Q: What does GGA-PBEsol give for Ba2MgZnN [P4/mmm]?
A: The formation energy is -0.29 eV/atom.

Task: estimate the HSE result for Pb2MgSe3 [Immm] (+1% biaxial strain in the (001) plane).
Answer: volume 26.8 Å³/atom

Task: estimate the PET-OMat-S (machine-learned potential) result for Cd2PbSiP4 [I-42m, #121].
Answer: volume 24.7 Å³/atom

Task: estimate the GGA-PBEsol result for Zr4HfC4 [I4/m, #87] (remark: without LO-TO splitting).
Answer: highest zone-center phonon 621 cm-1

Q: What does r²SCAN give for PbCdSe2 [P3m1, #156] (at 2 GPa)?
A: The hole mass (harmonic mean over directions) is 1.075 m_e.

Q: What does AM05 give for MgBeHg2Te4 [P3m1, #156] (remark: doubtful: the gap is so narrow that the bands may be inverted)?
A: The hole mass (harmonic mean over directions) is 0.095 m_e.

Q: What does CHGNet 0.3.0 (machine-learned potential) give for NiVF6 [R-3] (remark: not the ground state)?
A: The shear modulus (Hill average) is 11.02 GPa, the Young's modulus (Hill average) is 28.14 GPa, the elastic constant C11 is 38.31 GPa, the elastic constant C12 is -0.19 GPa, the elastic constant C13 is 20.09 GPa and the elastic constant C33 is 49.48 GPa.

Task: estimate the EAM (force field) result for Fe7Pt [I4/mmm, #139].
Answer: volume 11.6 Å³/atom

Task: estimate the HSEsol result for Mn5FePt2Ni8 [P-1, #2].
Answer: calculated band gap 0.00 eV

Task: estimate the GGA-PBEsol result for VNi2Pb [P2_1/m, #11].
Answer: volume 14.6 Å³/atom

Task: estimate the HSE result for Ba4Mg3Al [P4/mmm, #123].
Answer: bulk modulus 18 GPa

Q: What does GGA-PBEsol give for FePdAs [P4/nmm, #129]?
A: The volume is 13.6 Å³/atom.

Task: estimate the r²SCAN result for MnAgCu2 [R-3m] (at 10 GPa).
Answer: volume 13.0 Å³/atom

Task: estimate the GGA-PBEsol result for Mg2SSe [I-42d, #122].
Answer: lattice constant a 5.796 Å, lattice constant c 11.56 Å, density 2.731 g/cm³ and mean distance to the nearest neighbour 2.481 Å

Task: estimate the r²SCANh result for langasite-type Sr3Fe3Si2SbO14 (up-up-down spin configuration).
Answer: calculated band gap 3.48 eV

Task: estimate the HSE result for Lu2NbVO8 [C2, #5] (at 4.5 GPa).
Answer: calculated band gap 4.13 eV